{"compound": "BaPtSi4", "space_group": "C2/m", "method": "r²SCAN", "interband ε2 (3 eV)": 16, "interband ε2 (5 eV)": 9.1}
{"compound": "Sr2Pd5P2", "space_group": "P4/mmm", "method": "r²SCAN", "interband ε2 (3 eV)": 8.3, "interband ε2 (5 eV)": 5.0}
{"compound": "Sc6BiP2Te3", "space_group": "C2/m", "method": "r²SCAN", "interband ε2 (0.5 eV)": 16, "interband ε2 (0.75 eV)": 27, "interband ε2 (1 eV)": 8.9, "interband ε2 (1.25 eV)": 8.8, "interband ε2 (1.5 eV)": 12, "interband ε2 (2 eV)": 9.1}
{"compound": "YRu2AlC", "space_group": "Cmcm", "method": "r²SCAN", "interband ε2 (3 eV)": 14, "interband ε2 (5 eV)": 7.4}
{"compound": "MoPd5Cu4", "space_group": "P4/mmm", "method": "r²SCAN", "interband ε2 (0.5 eV)": 86, "interband ε2 (0.75 eV)": 71, "interband ε2 (1 eV)": 45, "interband ε2 (1.25 eV)": 36, "interband ε2 (1.5 eV)": 24, "interband ε2 (2 eV)": 21}
{"compound": "La4Bi2SbSe", "space_group": "P2/m", "method": "r2SCAN+rVV10", "interband ε2 (0.5 eV)": 0.92, "interband ε2 (0.75 eV)": 0.56, "interband ε2 (1 eV)": 0.64, "interband ε2 (1.25 eV)": 3.0, "interband ε2 (1.5 eV)": 6.3, "interband ε2 (2 eV)": 8.6}
{"compound": "CrMnIrGe", "space_group": "F-43m", "method": "r²SCAN", "interband ε2 (0.5 eV)": 23, "interband ε2 (0.75 eV)": 17, "interband ε2 (1 eV)": 16, "interband ε2 (1.25 eV)": 17, "interband ε2 (1.5 eV)": 17, "interband ε2 (2 eV)": 18}
{"compound": "LaGaSnGe", "space_group": "Pmmm", "method": "r²SCAN", "interband ε2 (3 eV)": 12, "interband ε2 (5 eV)": 6.1}